F⁻ production by DEA to gas-phase HfF₂(NH₃) with HfF(NH₃) as the neutral fragment was studied in PBE0-D3(BJ)//ωB97X-D3(BJ) (remark: not checked against measurements; the spin-orbit correction may lower a closed shell slightly too much), where its thermochemical threshold Eth(0 K) equals 3.35 eV. Within HSE06 ΔSCF on r2SCAN+rVV10 geometries, a C atom (in C6H15O3Si; bonded to 2 H, O and C; one of 3 alike) of the adsorbed product of the step N-H* + Si(OEt)4 → N-Si(OEt)3* + EtOH on β-Si3N4(0001) with 6.0 NH2 and 6.0 NH per nm² (coverage 0.67 per nm²) (remark: its lab check passed, but had no case like this; the product may have lower forms) is found to have a C 1s binding energy (referenced to the vacuum level of the adsorbate-free surface, calibrated to one measured line) of 290.97 eV.